Sr-Sc-Pt-Zn compound SrScPt2Zn (space group I-4m2), (1 0 0) face, 10.4 Å slab / r²SCAN / mean nearest-neighbor separation: 2.716 Å / separation of the film's two opposite outermost atomic planes: 8.410 Å / closest atom–atom distance: 2.532 Å
WMoS2Te2, Se substituting for S (next to 1 Mo and 2 W) in a sheet, 1 in 12 / HSE06 (remark: doubtful: it includes the strain energy of another functional's geometry) / ΔE_sub: 0.16 eV
nickel rhenium oxide NiRe2O8 (space group P-3m1), two-dimensional crystal, 1-layer slab / rMS-RPBEl / net spin moment: 0.18 μB/atom
TaW3S2Se6 (space group Pm) / rev-vdW-DF2 / mean density of states in a window of roughly ±0.4 eV centred on E_F: 0.284 states/eV per atom
SrGe2I6 (space group C2/m), two-dimensional crystal, 1-layer slab / rev-vdW-DF2 / cleaving energy: 0.18 J/m^2
MgMoN2 (space group P63/mmc), Sc substituting for Mg, 1 in 8 / r²SCAN / unit-cell parameter a: 2.931 Å / lattice constant c: 10.51 Å / doped-site bond distance d_avg, averaged over the 6 nearest neighbours: 2.169 Å / change in average atomic volume: 1.329 %
copper niobium tungsten telluride Cu6NbWTe8 (space group P-4m2), neutral Cu on the Te site (next to 3 Cu and 1 W), 32-atom supercell, referenced to the pure elements / PBEsol / energy of formation: 2.73 eV
CaTiIr2Ge (space group I-4m2) / PBEsol / single-crystal elastic constant C33: 245.0 GPa / single-crystal elastic constant C44: 32.09 GPa / Poisson's ratio (Hill): 0.389 / longitudinal acoustic velocity (polycrystalline average): 4.355 km s⁻¹ / polycrystalline shear wave velocity: 1.854 km s⁻¹ / θ_D from elastic constants: 237.3 K
magnesium cadmium zinc oxide Mg4CdZn3O8 (space group Pm), neutral Mg vacancy (site 2 of 4), 32-atom supercell, referenced to the pure elements / PET-OMat-S+D3(BJ) (machine-learned potential) / energy of formation: 8.25 eV
ordered AlP0.2Sb0.8 (space group Imm2), neutral Al vacancy (next to 2 P and 2 Sb), 70-atom supercell, referenced to the pure elements / vdW-DF-cx (remark: doubtful: it includes the strain energy of another functional's geometry) / energy of formation: 2.65 eV
hR24-WB3(10-10) slab, 7.5 Å slab / r2SCAN+SOC / theoretical band gap: 0.00 eV
Rh-Co compound RhCo2 (space group P4/nmm), (1 0 0) face, 3.9 Å slab / AM05 / mean density of states in a window of roughly ±0.2 eV centred on E_F: 1.623 states/eV per atom / degree of spin polarisation around E_F: -37.32 % / largest local spin magnetic moment μ_spin: 1.923 Bohr magnetons
scandium selenide Sc3Se (space group P1), neutral Sc vacancy (13-fold site), calculated in a cell of 32 atoms / PBEsol (remark: doubtful: it relaxed to a cell whose proportions differ from the given one's by over 8%) / mean density of states in a window of roughly ±0.4 eV centred on E_F: 1.186 states/eV per atom
HfAu5Zn4 (space group P4/mmm) / PBEsol / mean density of states in a window of roughly ±0.2 eV centred on E_F: 0.381 states/eV per atom / single-crystal elastic constant C11: 146.4 GPa / single-crystal elastic constant C12: 147.9 GPa / single-crystal elastic constant C13: 136.7 GPa / single-crystal elastic constant C33: 156.5 GPa / single-crystal elastic constant C44: 65.53 GPa
barium zirconium oxide Ba6ZrO8 (space group Fm-3m) / HSE06 / ΔH_f: -2.87 eV atom⁻¹
Zr2PtNi3Si4 (space group P-4m2), neutral Si-on-Pt antisite, 40-atom cell, from the pure elements / PBEsol / energy of formation: 1.57 eV